Calculated properties

Formula & Symmetry & Case & Method & Remark & Result \\
\hline
TiB2 & No. 191 & vacancy-mediated migration of Mo, replacing titanium, with a titanium-site vacancy as its partner & RPBE on r²SCAN geometries & not checked against measurements; may not be converged with the cell's size & solute–vacancy binding enthalpy at 0 K (positive when the pair is bound) 0.50 eV \\
bare NiAl(110) & - & Cr atom (bonded to 6 C) of intact adsorbed Cr(CO)6, coverage 1.08 per nm² & r²SCAN+rVV10 & at best metastable, as a reacted form is lower & distance from Cr to its nearest bonded C neighbour 1.85 Å; max. Cr-C bond distance 2.09 Å; vertical position with respect to the top non-H surface atom prior to adsorption 2.5 Å \\
Si2H6 on Si(100)-(2×1) bearing an OH–H pair on every dimer in the same-side (non-alternating) arrangement along the row & - & molecularly adsorbed at 0.85 per nm² & ωB97M-V//r²SCAN+rVV10 & not checked against measurements; at best metastable, as a reacted form is lower in r2SCAN+rVV10 & adsorption energy E_ads (negative = exothermic) -0.52 eV \\
Langmuir–Hinshelwood reaction between Al(N(CH3)2)2* and ScBr3* yielding Al(N(CH3)2)2Br* and ScBr2* on the Al/Sc-terminated Al3Sc(111) slab & - & - & optB88-vdW//rev-vdW-DF2 & the same calculation in rev-vdW-DF2 missed its lab check; the top lies below the separated reactants or products & ΔE‡ from the separately adsorbed reactants 0.51 eV \\